Simulation summary

Q: What does r2SCAN meta-GGA give for S substituting for N in La4N2Se3 (space group C2/c) (1 in 8)?
A: The unit-cell parameter a is 13.34 Å, the lattice parameter b is 10.45 Å, the cell parameter along the c axis is 6.760 Å, the average nearest-neighbor distance at the 4-coordinate dopant site is 2.728 Å and the relative change in volume per atom is 2.400 %.

Q: What does r2SCAN meta-GGA give for MgIn2HfO6 (space group R3)?
A: The unit-cell parameter a is 5.390 Å and the cell parameter along the c axis is 14.41 Å.

Task: estimate the r2SCAN meta-GGA result for Sn substituting for P in BaAu2P4 (space group Fddd) (1 in 16).
Answer: unit-cell parameter a 6.417 Å, lattice parameter b 9.229 Å, cell parameter along the c axis 22.58 Å, average nearest-neighbor distance at the 3-coordinate dopant site 2.604 Å and relative change in volume per atom 2.450 %

Q: What does HSE06 hybrid DFT give for tetragonal AgInGeS4 (space group I-4, tetragonal)?
A: The unit-cell parameter a is 5.949 Å and the cell parameter along the c axis is 9.968 Å.

Q: What does r2SCAN meta-GGA give for InN$_8$Sc$_3$Y$_4$ (space group Imm2)?
A: The unit-cell parameter a is 4.745 Å, the lattice parameter b is 4.750 Å and the cell parameter along the c axis is 18.85 Å.

Q: What does HSE06 hybrid DFT give for strontium yttrium tantalate (space group P2$_1$/c)?
A: The unit-cell parameter a is 5.797 Å, the lattice parameter b is 5.878 Å, the cell parameter along the c axis is 10.06 Å, the mass per unit volume is 6.403 g/cm^3, the mean nearest-neighbour distance is 2.121 Å and the β (conventional cell) is 125.0 deg.

Task: estimate the r2SCAN meta-GGA result for P substituting for Se in Ca4N2Se (space group Cmcm) (1 in 4).
Answer: unit-cell parameter a 3.690 Å, lattice parameter b 12.28 Å, cell parameter along the c axis 12.20 Å, average nearest-neighbor distance at the 8-coordinate dopant site 3.010 Å and relative change in volume per atom -0.571 %

Q: What does r2SCAN meta-GGA give for beryllium replacing platinum in L10 CoPt (space group P4/mmm) (substituted fraction x = 1/16)?
A: The unit-cell parameter a is 2.654 Å, the cell parameter along the c axis is 3.750 Å, the average nearest-neighbor distance at the 12-coordinate dopant site is 2.598 Å and the relative change in volume per atom is -1.032 %.

Q: What does r2SCAN meta-GGA give for PSe$_2$Sr$_4$ (space group P2$_1$/m)?
A: The unit-cell parameter a is 4.345 Å, the lattice parameter b is 14.66 Å and the cell parameter along the c axis is 7.511 Å.

Task: estimate the r2SCAN meta-GGA result for AuCu$_2$Sn (space group Amm2).
Answer: unit-cell parameter a 4.270 Å, lattice parameter b 5.919 Å and cell parameter along the c axis 10.15 Å

Task: estimate the r2SCAN meta-GGA result for silicon replacing carbon (next to 3 Nb and 3 Zr) in C$_4$Nb$_3$Zr (space group R$\bar{3}$m) (substituted fraction x = 1/16).
Answer: unit-cell parameter a 3.236 Å, cell parameter along the c axis 31.77 Å, average nearest-neighbor distance at the 6-coordinate dopant site 2.451 Å and relative change in volume per atom 3.018 %

Q: What does r2SCAN meta-GGA give for HfNTa (space group P4/nmm)?
A: The unit-cell parameter a is 3.306 Å and the cell parameter along the c axis is 7.734 Å.

Q: What does r2SCAN meta-GGA give for copper replacing zinc in CdRb$_4$Sn$_2$Zn (space group C2/m) (substituted fraction x = 1/4)?
A: The unit-cell parameter a is 8.565 Å, the lattice parameter b is 11.33 Å, the cell parameter along the c axis is 6.698 Å, the average nearest-neighbor distance at the 2-coordinate dopant site is 2.547 Å and the relative change in volume per atom is -0.481 %.

Q: What does HSE06 hybrid DFT give for LaO$_6$Sc$_3$ (space group R3)?
A: The unit-cell parameter a is 5.530 Å and the cell parameter along the c axis is 14.35 Å.

Q: What does r2SCAN meta-GGA give for Cd$_3$HgS$_5$Zn (space group P1)?
A: The unit-cell parameter a is 4.073 Å, the lattice parameter b is 5.796 Å and the cell parameter along the c axis is 10.85 Å.

Task: estimate the r2SCAN meta-GGA result for Au substituting for Cu in AgCuNiSn (space group Ama2) (1 in 8).
Answer: unit-cell parameter a 4.363 Å, lattice parameter b 8.926 Å, cell parameter along the c axis 6.286 Å, average nearest-neighbor distance at the 11-coordinate dopant site 2.813 Å and relative change in volume per atom 1.657 %

Task: estimate the r2SCAN meta-GGA result for Y$_2$Zn$_3$Zr (space group P$\bar{3}$m1).
Answer: unit-cell parameter a 4.913 Å, cell parameter along the c axis 6.045 Å, mass per unit volume 6.113 g/cm^3, mean nearest-neighbour distance 2.965 Å and shortest interatomic distance d$_{min}$ 2.943 Å

Task: estimate the r2SCAN meta-GGA result for tin replacing phosphorus in Ag$_5$O$_4$PSe (space group P4/nmm) (substituted fraction x = 1/4).
Answer: unit-cell parameter a 6.958 Å, cell parameter along the c axis 7.275 Å, average nearest-neighbor distance at the 4-coordinate dopant site 1.956 Å and relative change in volume per atom 2.324 %

Q: What does DFT (PBEsol) give for CaNiSi$_2$ (space group Cmcm) (remark: doubtful: the k-mesh, or the interpolation on it, may be too coarse)?
A: The unit-cell parameter a is 3.860 Å and the cell parameter along the c axis is 10.46 Å.

Task: estimate the r2SCAN meta-GGA result for AuCrTe$_2$ (space group R$\bar{3}$m).
Answer: unit-cell parameter a 4.048 Å, cell parameter along the c axis 24.02 Å, mass per unit volume 7.367 g/cm^3, mean nearest-neighbour distance 2.616 Å and shortest interatomic distance d$_{min}$ 2.575 Å

Task: estimate the r2SCAN meta-GGA result for lutetium replacing strontium in CaSrTe$_4$ (space group P4/nbm) (25% Lu doping).
Answer: unit-cell parameter a 6.944 Å, cell parameter along the c axis 8.127 Å, average nearest-neighbor distance at the 8-coordinate dopant site 3.181 Å and relative change in volume per atom -2.314 %

Task: estimate the r2SCAN meta-GGA result for Al$_5$PtRh$_4$ (space group P4/mmm).
Answer: unit-cell parameter a 2.950 Å, cell parameter along the c axis 15.46 Å, mass per unit volume 9.148 g/cm^3, mean nearest-neighbour distance 2.586 Å and shortest interatomic distance d$_{min}$ 2.572 Å

Q: What does r2SCAN meta-GGA give for Au$_2$CoCu$_3$Sn$_6$ (space group P3m1)?
A: The unit-cell parameter a is 4.147 Å and the cell parameter along the c axis is 15.71 Å.

Task: estimate the r2SCAN meta-GGA result for sodium replacing niobium in IrNb (space group P4/mmm) (substituted fraction x = 1/16).
Answer: unit-cell parameter a 2.873 Å, cell parameter along the c axis 3.839 Å, average nearest-neighbor distance at the 12-coordinate dopant site 2.844 Å and relative change in volume per atom 0.026 %